Calculated properties

We ran HSE06 on C on Al's site next to a vacancy of O in α-Al2O3 in R-3c (remark: a lower state of C_Al–v_O(+4) may be missing; C_Al–v_O(+4) may not be converged; C_Al–v_O can rearrange into a lower defect; shallow levels aren't counted) and found that its highest stable charge is 4 e.